Simulation summary

[LAK on r²SCAN geometries] AlP (F-43m) with Ge on 3.12% of the Al sites (7.6×10²⁰ cm⁻³), periodic array of neutral dopants, at the undoped r2SCAN lattice, no spin-orbit coupling (remark: the same calculation in HSE06 missed its lab check; dopant states pin the Fermi level, so the carrier count is an estimate): computed change in the band gap on doping (between the host-like band edges) = -0.009 eV